First-principles data

r2SCAN run on Tm(HCO2)3 (R3m) finished: nearest-neighbour H–C distance = 1.09 angstrom, nearest-neighbour C–O distance = 1.25 angstrom, nearest-neighbour Tm–O distance = 2.31 angstrom
r2SCAN run on monoclinic Y2GaSi2 (C2/m) finished: plasma frequency = 2.85 eV, r.m.s. Fermi speed = 4.13 ×10⁵ m/s, ρλ = 27.3 ×10⁻¹⁶ Ω m², lowest Drude plasma frequency = 2.51 eV, maximum plasma energy ħω_p = 3.36 eV, resistivity–mean free path product along the best axis = 19.5 ×10⁻¹⁶ Ω m²
r2SCAN+U+rVV10 run on tetragonal Cs2CuMnBr6 (P4/nmm) finished: mn* parallel to the (001) plane = 0.57 m_0, electron effective mass along the c axis = 27 m_0
r2SCAN run on cubic VMoCrMn (F-43m) finished: ε2^inter(0.5 eV) = 35, ε2^inter(0.75 eV) = 47, ε2^inter(1 eV) = 43, ε2^inter(1.25 eV) = 34, ε2^inter(1.5 eV) = 28, ε2^inter(2 eV) = 32
r2SCAN run on LiBS3 (Pnma) finished: valence-band separation Ev1 − Ev2 = 0.10 eV
r2SCAN+rVV10 run on rhombohedral Y4P2Te (R-3m) finished: K0 = 68 GPa
r2SCAN run on Ti3Ni2RhGa3 (P-62m) finished: stiffness coefficient c11 = 284 GPa, stiffness coefficient c12 = 113 GPa, stiffness coefficient c13 = 131 GPa, stiffness coefficient c33 = 194 GPa, stiffness coefficient c44 = 80.7 GPa
r2SCAN+rVV10 run on C14H8O2N2Br2 (P-1) finished: 2p-projected electron count per N site in the occupied bands = 4.0, normalized first moment of the occupied N 2p projected density of states about the VBM = -6.26 eV, 4p-projected electron count per Br site in the occupied bands = 5.0, normalized first moment of the occupied Br 4p projected density of states about the VBM = -3.71 eV